First-principles data

Q: What does DFT-PBE give for Sn2BiTaO6 in R-3?
A: The K_0 is 73 GPa.

Q: What does PET-OMat-S (machine-learned potential) give for the copper manganese aluminum selenide CuMn4AlSe8 in No. 216?
A: The Voigt–Reuss–Hill shear modulus is 21.20 GPa, the polycrystalline Young's modulus (Hill) is 57.41 GPa, the C11 is 81.34 GPa, the C12 is 57.61 GPa and the C44 is 31.25 GPa.

Task: estimate the DFT-PBEsol result for T2-MgAl2C2 ((11-20) in-plane biaxial strain of -0.8%).
Answer: hole eff. mass (directional harmonic avg.) 0.611 m_0, total energy per atom referenced to zero strain 1.509 meV atom⁻¹ and average in-plane normal stress (+ tensile, − compressive) -2.491 GPa

Task: estimate the DFT-PBEsol result for GaInAsSb in C2/m (at 2 GPa).
Answer: density of states N(E) averaged over approximately E_F ± 0.2 eV 0.372 states/eV per atom

Task: estimate the DFT-PBEsol result for the sodium potassium aluminum fluoride Na2KAlF6 in No. 225 (in the unit cell of Na2KScF6).
Answer: calculated minimum vertical band gap 4.840 eV

Q: What does rev-vdW-DF2 give for W2Mo2Se3Te5 in P3m1?
A: The m_e* is 0.46 m_0.

Task: estimate the RPBE result for RuCo2PtSi8 in P4/mmm.
Answer: atomic volume 14.6 Å3/atom

Q: What does DFT-PBE give for the indium aluminum oxide InAlO3 in No. 161 ((0001) in-plane biaxial strain of +1%)?
A: The total energy per atom referenced to zero strain is 2.635 meV atom⁻¹ and the average in-plane normal stress (+ tensile, − compressive) is 4.249 GPa.

Q: What does DFT (LDA) give for TiSi3C4 in No. 156 (uniaxial strain ε = -4.5% along [11-20])?
A: The calculated minimum vertical band gap is 0.938 eV.

Task: estimate the PBE0@PBE result for Ga2SeS in No. 160.
Answer: calculated minimum vertical band gap 2.512 eV

Q: What does DFT-PBEsol give for AlB2-type niobium diboride?
A: The density of states N(E) averaged over approximately E_F ± 0.2 eV is 0.332 states/eV per atom and the mean Fermi velocity ⟨v_F⟩ is 8.303 10⁵ m/s.

Q: What does DFT-PBEsol give for Ru6Ge2Si in P-6 (+0.5% biaxial strain in the (0001) plane)?
A: The (0001) out-of-plane strain is -0.458 %.